Compound; System; Functional; Remark; Result
an isolated pair of neutral Ar and Sb atoms; lowest electronic state found, spin-unrestricted; scalar-relativistic r2SCAN; -; "net number of unpaired spins (0.6 Å apart) 3; net number of unpaired spins (0.7 Å apart) 3; net number of unpaired spins (0.8 Å apart) 3; net number of unpaired spins (0.9 Å apart) 1; net number of unpaired spins (1 Å apart) 1; net number of unpaired spins (1.1 Å apart) 1"
an isolated pair of neutral I and W atoms; lowest electronic state found, spin-unrestricted; scalar-relativistic r2SCAN; -; "net number of unpaired spins (1.1 Å apart) 1; net number of unpaired spins (1.2 Å apart) 1; net number of unpaired spins (1.3 Å apart) 1; net number of unpaired spins (1.4 Å apart) 1; net number of unpaired spins (1.5 Å apart) 1; net number of unpaired spins (1.6 Å apart) 3"
isolated Li⁰–Co⁰ atom pair; lowest electronic state found, spin-unrestricted; scalar-relativistic r2SCAN; -; "net number of unpaired spins (1.3 Å apart) 2; net number of unpaired spins (1.4 Å apart) 2; net number of unpaired spins (1.5 Å apart) 2; net number of unpaired spins (1.6 Å apart) 2; net number of unpaired spins (1.8 Å apart) 2; net number of unpaired spins (2 Å apart) 2"
isolated Sb⁰–Bi⁰ atom pair; lowest electronic state found, spin-unrestricted; scalar-relativistic Hartree-Fock; unlike r2SCAN's; "net number of unpaired spins (0.7 Å apart) 4; net number of unpaired spins (0.9 Å apart) 2"
an isolated pair of neutral O and Ta atoms; lowest electronic state found, spin-unrestricted; scalar-relativistic Hartree-Fock; unlike r2SCAN's; "net number of unpaired spins (0.7 Å apart) 3; net number of unpaired spins (0.8 Å apart) 3; net number of unpaired spins (1.1 Å apart) 3; net number of unpaired spins (1.2 Å apart) 3"
isolated Cr⁰–Hg⁰ atom pair; lowest electronic state found, spin-unrestricted; scalar-relativistic r2SCAN; -; "net number of unpaired spins (2.2 Å apart) 6; net number of unpaired spins (2.4 Å apart) 6; net number of unpaired spins (2.6 Å apart) 6"
isolated Kr⁰–Sr⁰ atom pair; lowest electronic state found, spin-unrestricted; scalar-relativistic CCSD(T); unlike r2SCAN's; "net number of unpaired spins (0.3 Å apart) 0.00; net number of unpaired spins (1.3 Å apart) 2"
isolated P⁰–Pb⁰ atom pair; lowest electronic state found, spin-unrestricted; scalar-relativistic r2SCAN; -; "net number of unpaired spins (0.7 Å apart) 1; net number of unpaired spins (0.8 Å apart) 1; net number of unpaired spins (0.9 Å apart) 1; net number of unpaired spins (1 Å apart) 1; net number of unpaired spins (1.1 Å apart) 1; net number of unpaired spins (1.2 Å apart) 1"
isolated Mn⁰–I⁰ atom pair; lowest electronic state found, spin-unrestricted; scalar-relativistic LDA; unlike r2SCAN's; "net number of unpaired spins (0.4 Å apart) 0.00; net number of unpaired spins (1.2 Å apart) 2; net number of unpaired spins (2.2 Å apart) 4"
atomic Pt (isolated, charge 0); lowest spin-unrestricted state found; scalar-relativistic r2SCAN; lacks spin-orbit coupling, which matters here; net number of unpaired spins 2
isolated F⁰–W⁰ atom pair; lowest electronic state found, spin-unrestricted; scalar-relativistic r2SCAN; -; "net number of unpaired spins (0.5 Å apart) 1; net number of unpaired spins (0.6 Å apart) 1; net number of unpaired spins (0.7 Å apart) 1; net number of unpaired spins (0.8 Å apart) 1; net number of unpaired spins (0.9 Å apart) 1; net number of unpaired spins (1 Å apart) 1"
isolated Mg⁰–Ta⁰ atom pair; lowest electronic state found, spin-unrestricted; scalar-relativistic ωB97M-V; unlike r2SCAN's; "net number of unpaired spins (0.3 Å apart) 1; net number of unpaired spins (0.6 Å apart) 1; net number of unpaired spins (2.4 Å apart) 3; net number of unpaired spins (2.6 Å apart) 3"